First-principles data

We ran r²SCAN on LaY₂Ag (P4/mmm) and found that its magnetic moment is 0.00 μB per atom.
When MnIF (P2₁/c) is calculated with r2SCAN+U+rVV10, the magnetic moment is 0.00 μB per atom.
When Ac₃Zn₂CoO₉ (P3̄m1) is calculated with r2SCAN+U, the magnetic moment is 0.00 μB per atom.
When Ba4Y2Cu6NiO15 (Cm) is calculated with r2SCAN+U, the magnetic moment is 0.01 μB per atom.
When Nb₆V₂W (P1̄) is calculated with r²SCAN, the magnetic moment is 0.00 μB per atom.
We ran r²SCAN on NbFeGe (Amm2) and found that its magnetic moment is 0.00 μB per atom.
We ran r2SCAN+U+rVV10 on Cs3TiBr6 (C2/c) and found that its magnetic moment is 0.10 μB per atom.
When K₂MnCr₂Te₆ (C2/m) is calculated with r2SCAN+rVV10, the magnetic moment is 0.82 μB per atom.
When EuMg₅As₄ (P3̄m1) is calculated with r²SCAN, the magnetic moment is 0.70 μB per atom.
We ran r²SCAN on Ti₃Fe₄P₄ (Immm) and found that its magnetic moment is 0.00 μB per atom.
We ran r2SCAN+U on CaCrP₂O₇ (P1̄) and found that its magnetic moment is 0.36 μB per atom.
We ran r²SCAN on MnPd₂Cu₃ (Fddd) and found that its magnetic moment is 0.00 μB per atom.
We ran r²SCAN on NiRu2Pt (Pmma) and found that its magnetic moment is 0.00 μB per atom.
We ran r²SCAN on AgCuOTe (P4/nmm) and found that its magnetic moment is 0.00 μB per atom.
We ran r2SCAN+U on SrLaCoMnO6 (Cm) and found that its magnetic moment is 0.00 μB per atom.
When C₁₂H₁₀Cu₂N₄O₈ (P2₁/c) is calculated with r2SCAN+rVV10, the magnetic moment is 0.00 μB per atom.
When Hf₂TiPtN (P4/mmm) is calculated with r²SCAN, the magnetic moment is 0.00 μB per atom.
When NiZr₆Cl₁₅ (Im3̄m) is calculated with r²SCAN, the magnetic moment is 0.05 μB per atom.
When RbCr2HfO8 (C2/m) is calculated with r2SCAN+U, the magnetic moment is 0.08 μB per atom.
We ran r²SCAN on LaCe₂Pd₂Cu₂Si₄ (Immm) and found that its magnetic moment is 0.00 μB per atom.
We ran r²SCAN on ScHfCu₄ (P4/mmm) and found that its magnetic moment is 0.04 μB per atom.
We ran r2SCAN+U on Ba₂CuZnMn₂F₁₄ (C2/c) and found that its magnetic moment is 0.35 μB per atom.
When CsBaCo₂Br₈ (P1̄) is calculated with r2SCAN+U+rVV10, the magnetic moment is 0.00 μB per atom.
We ran r²SCAN on Hf₂Cr₃Co (C2/m) and found that its magnetic moment is 0.44 μB per atom.
We ran r2SCAN+rVV10 on K₂CeUTe₄ (P2/m) and found that its magnetic moment is 0.50 μB per atom.
We ran r²SCAN on Hf3Zr4Co2 (C2/m) and found that its magnetic moment is 0.00 μB per atom.
We ran r²SCAN on Ba3Bi2RuO9 (P-3c1) and found that its magnetic moment is 0.00 μB per atom.
We ran r²SCAN on V₄CoIr₃ (I4/mmm) and found that its magnetic moment is 0.00 μB per atom.
We ran r²SCAN on La2TiZnSb2O2 (P-4m2) and found that its magnetic moment is 0.00 μB per atom.
When Co₄Ni₅ (I4/m) is calculated with r²SCAN, the magnetic moment is 1.23 μB per atom.
When (NH4)2Cu3(PO3F)4 (P21/c) is calculated with r2SCAN+rVV10, the magnetic moment is 0.00 μB per atom.
When CaFeNiP₂ (I4̄m2) is calculated with r²SCAN, the magnetic moment is 0.00 μB per atom.